{"formula": "orthorhombic N₂SiZn", "sg": "Pna2₁, orthorhombic", "case": "under +4.5% shear between [001] and [100]", "xc": "mBJ", "harmonic average of the effective mass of holes over crystal directions [m0]": 1.380}
{"formula": "AgC₂N₃", "sg": "Pnma, orthorhombic", "xc": "DFT (PBEsol)", "remark": "doubtful", "harmonic average of the effective mass of holes over crystal directions [m0]": 1.204}
{"formula": "Mg₂O₃S₂Zn₃", "sg": "P1, triclinic", "xc": "DFT (PBEsol)", "harmonic average of the effective mass of holes over crystal directions [m0]": 0.634}
{"formula": "LiLaS2", "sg": "R-3m", "xc": "WC", "harmonic average of the effective mass of holes over crystal directions [m0]": 1.061}
{"formula": "FrHgLiS₂", "sg": "I4̄m2, tetragonal", "case": "at the lattice parameters of FrLiHgSe₂", "xc": "r2SCAN meta-GGA", "harmonic average of the effective mass of holes over crystal directions [m0]": 0.859, "median optical transition energy E_med [eV]": 5.671}
{"formula": "Cl₂F₃ISi", "sg": "Cmce, orthorhombic", "xc": "rVV10", "harmonic average of the effective mass of holes over crystal directions [m0]": 1.329}
{"formula": "K2CaPbBr6", "sg": "Fm-3m", "xc": "DFT (PBEsol)", "harmonic average of the effective mass of holes over crystal directions [m0]": 1.002}
{"formula": "Cl₄Li₂Mn", "sg": "I4̄, tetragonal", "xc": "SCAN", "remark": "doubtful", "harmonic average of the effective mass of holes over crystal directions [m0]": 3.546}
{"formula": "TlNbOBr4", "sg": "C2", "case": "+1.6% biaxial strain in the (010) plane", "xc": "r²SCAN+rVV10", "harmonic average of the effective mass of holes over crystal directions [m0]": 0.599, "E_strained − E_unstrained [meV per atom]": 1.436, "half-trace of the in-plane stress tensor (compression negative) [GPa]": 0.593}
{"formula": "C₂H₆Cd", "sg": "P2₁/c, monoclinic", "xc": "r²SCAN+D3(BJ)", "remark": "doubtful", "harmonic average of the effective mass of holes over crystal directions [m0]": 1.377}
{"formula": "Sc6WO12", "sg": "R-3", "case": "at 4.5 GPa", "xc": "LAK", "harmonic average of the effective mass of holes over crystal directions [m0]": 1.223}
{"formula": "Be₃N₂", "sg": "P6₃/mmc, hexagonal", "case": "under biaxial strain of +3% in the (0001) plane, other dimensions fixed", "xc": "DFT (PBEsol)", "harmonic average of the effective mass of holes over crystal directions [m0]": 0.766, "E_strained − E_unstrained [meV per atom]": 20.56, "half-trace of the in-plane stress tensor (compression negative) [GPa]": 15.64}